compound	system	theory	remark	(+6/+4) charge transition level above the VBM of amorphous InGaZnO4 [eV]
C_O substitutional defect near the amorphous SiO2–amorphous InGaZnO4 interface, model 2	3.7 Å into the amorphous InGaZnO4 from interface 1	TASK	one site in one model; the glass itself may hold the carrier; includes a wider rearrangement of the stack; an unsure charge correction; the same calculation in HSE06 missed its lab check	2.42